Calculated properties

compound  symmetry  case  method  result
CoPt2Pd(110) surface  P4/mmm  7.6 Å film  PBEsol+DMFT  max. long-lived d moment (PM state) 1.832 μ_B; max. d-shell μ_inst 2.011 μ_B
Fe3PtAl4  P4/mmm  -  PBEsol+DMFT  max. long-lived d moment (PM state) 0.496 μ_B; max. d-shell μ_inst 1.701 μ_B; m*/m_band 1.575